Calculated properties

Task: estimate the HISS result for Sb on Ga's site in beta-Ga2O3 (C2/m) (on the Ga site with 6 O neighbours at a mean 2.00 Å, net spin 0 μB at charge +2 and 1 μB at charge +1) (remark: one charge is never the lowest (negative U); from an extrapolated curve; such barriers missed their lab check, and real ones can be far lower).
Answer: height of the crossing point above the initial-state minimum in the configuration coordinate diagram, electron capture at q = +2 0.08 eV and Marcus activation energy for electron capture by the defect in charge state +2 0.10 eV